{"formula": "ThGaAcN2", "sg": "P21/m", "xc": "r²SCAN", "theoretical density [g/cm³]": 9.86, "energy relative to the most stable decomposition products [meV per atom]": 237, "cohesive energy E_c [eV/atom]": 5.53, "total DOS at the Fermi energy [per eV per atom]": 0.52}
{"formula": "Sr3GeO5", "sg": "P4/ncc", "xc": "r²SCAN+rVV10", "modulus of rigidity [GPa]": 46, "Young's modulus [GPa]": 110}
{"formula": "ordered In0.5Al0.5P", "sg": "Cm", "xc": "r²SCAN", "formation enthalpy [eV/atom]": -0.5}
{"formula": "SnAl2Si2O8", "sg": "P-3", "xc": "HSE06", "theoretical band gap E_g [eV]": 5.0}
{"formula": "Li2BeC6H3", "sg": "P-3c1", "case": "face: (0 0 1)", "xc": "r²SCAN+rVV10", "remark": "with most of the surface rearranged", "weighted surface energy γ̄ (Wulff shape) [J/m2]": 0.49, "surface area fraction of the dominant form on the equilibrium crystal shape [%]": 57, "equilibrium morphology flatness": 2.11, "elongation of the equilibrium crystal habit": 1, "5 nm particle formation energy [eV/atom]": -0.029, "relative area of the {0001} form in the equilibrium morphology [%]": 43}
{"formula": "GaBiO3", "sg": "Pcca", "xc": "r²SCAN", "r2SCAN-calculated ε_inf": 4.77}
{"formula": "Pd16B3", "sg": "C2/c", "case": "(11-1) surface plane", "xc": "r²SCAN", "WF [eV]": 4.8}
{"formula": "ZnRh3Fe2", "sg": "P-3m1", "xc": "r²SCAN", "total magnetic moment per atom [μB per atom]": 1.5}
{"formula": "NbV7S14", "sg": "P-3", "case": "(01-11) surface", "xc": "r²SCAN", "E_surf [J/m2]": 0.5}
{"formula": "Sn2Ni", "sg": "Fm-3m", "case": "(111) surface plane, slab: large", "xc": "RPBE", "E_ads(H) from RPBE [eV]": 0.16, "ΔE_ads(CO) at the RPBE level [eV]": -0.61, "RPBE adsorption energy difference ΔE_H − ΔE_CO [eV]": 0.77}
{"formula": "Cu8NiCo3", "sg": "P-3m1", "xc": "r²SCAN", "volume [Å3/atom]": 11}
{"formula": "rhombohedral Sb2Se3", "xc": "r²SCAN+rVV10", "modulus of rigidity [GPa]": 22, "Young's modulus [GPa]": 55}
{"formula": "TaCsTe3", "sg": "P63/mmc", "xc": "r²SCAN+rVV10", "total magnetic moment per atom [μB per atom]": 0.0}
{"formula": "AgCd2AlO4", "sg": "I-42m", "xc": "HSE06", "theoretical smallest direct gap [eV]": 1.78}
{"formula": "ordered NaGa0.5Al0.5O2", "sg": "I-4", "xc": "HSE06", "theoretical smallest direct gap [eV]": 5.42, "theoretical band gap with SOC [eV]": 5.28}
{"formula": "TiRb4O4", "sg": "C2/c", "xc": "HSE06", "volume [Å3/atom]": 22}